Computed values

rhombohedral N2Zr3(01-12) slab [R-3c] by r²SCAN+rVV10 => surface energy 2.3 J/m²
tetragonal Hg2P4PbSi [I-4] by HSE06 => volume 24 Å³ per atom
LaPdCd [P-62m] by r²SCAN, from the optical spectrum => plasma energy of the free electrons 3.35 eV
NaAg2GaF6 [P21/c] by r²SCAN, of the electrons alone, at long wavelengths => refractive index 1.589, birefringence 0.007
tetragonal Ag2CuSbTe4(111) slab [I-42m] by r²SCAN+rVV10 => surface energy 0.4 J/m²
tetragonal LiMn2Ni9 [P4/mmm] by r²SCAN, from the optical spectrum => plasma energy of the free electrons 4.60 eV
monoclinic tellurium pentoxide [P21] by Slack's formula on r²SCAN's elastic constants => lattice thermal conductivity at 300 K by Slack's formula 7.4 W/(m K)
cubic AlAu2Ti [Fm-3m] by r2SCAN => volume 16 Å³ per atom
B2 AgSc(110) slab [Pm-3m] by r2SCAN => surface energy 1.3 J/m²
cubic Cu4Te4Ti [P-43m], temperature: 300 by Boltzmann equation in r²SCAN => mean lattice thermal conductivity in r2SCAN at 300 K 5.1 W/(m K), lattice thermal conductivity in its worst direction at 300 K by the Boltzmann equation in r2SCAN 5.05 W/(m K), ratio of the best direction's lattice thermal conductivity to the worst's at 300 K by the Boltzmann equation in r2SCAN 1.00, mean width of the phonons, as a share of their frequency, at 300 K by the Boltzmann equation in r2SCAN 1.70 %, share of the lattice thermal conductivity that is tunnelling between modes at 300 K by the Boltzmann equation in r2SCAN 1.92 %
K2N2Cl [C2/m], (10-1) surface by r²SCAN+rVV10 => surface energy 0.2 J/m²
K3SrNb4O12 [Im-3m] by r2SCAN => bulk modulus 195 GPa
rhombohedral C3Cr2Ta2 [R-3m] by r2SCAN => mean ε2 of the transitions between bands from 800 to 2500 nm 46.1, mean absorption of a small sphere in water from 700 to 1350 nm 3.28 μm² per μm³, mean absorption of a small sphere in water from 400 to 700 nm 15.0 μm² per μm³
orthorhombic O10Sr4Zr3 [Fmm2] by r2SCAN => magnetic moment 0.0 μB per atom
rhombohedral InLa2Te [R-3m] by derived from first-order quasi-harmonic phonons in HSE06 (with r²SCAN's k-mesh correction) => thermoelastic relaxation strength at 300 K by HSE06 10.77 parts per thousand
HgIn2S4 [Fd-3m], (311) surface by r²SCAN+rVV10 => surface energy 0.6 J/m²
monoclinic cadmium(II) phosphate [P21/c] by r²SCAN+rVV10 => formation energy -2.0 eV per atom
BeGeAs2 [I-42d] by r2SCAN => density 4.85 g/cm³, energy above competing phases -65 meV/atom, cohesive energy 3.59 eV/atom
trigonal AgSn2Te3 [P-3m1] by r2SCAN => density 6.91 g/cm³, energy above competing phases 11 meV/atom, cohesive energy 2.91 eV/atom, states at Fermi level 0.41 per eV per atom
monoclinic AgPPtS2 [P21/c], element: S by the Bethe-Salpeter equation for an X-ray absorption spectrum (on r²SCAN's bands) (remark: at one of S's 2 sites) => cross-section at the first peak of the S K edge by the Bethe-Salpeter equation 0.33 Mb
orthorhombic BiInMnO5 [Pbam] by r²SCAN+U => volume 13 Å³ per atom
orthorhombic Ag3Sb [Pmmn] by r2SCAN => root-mean-square Fermi velocity 6.38 10⁵ m/s, plasma frequency along a 3.64 eV, plasma frequency along b 3.23 eV, plasma frequency along c 3.02 eV
calcite-type ScBO3 [R-3c] by r²SCAN0 => formation energy -3.4 eV per atom
SrLaBi [I4/mmm] by r2SCAN (remark: the magnetic order is undecided) => magnetic moment 0.2 μB per atom